Simulation summary

At the r2SCAN meta-GGA level, the (100) surface of Nb3V7O20 (Cm) shows an E_surf of 0.80 J m-2.
According to r2SCAN meta-GGA, the (10-1) surface of Ba4Sr4Ca4H5F19 (C2) has an E_surf of 0.61 J m-2.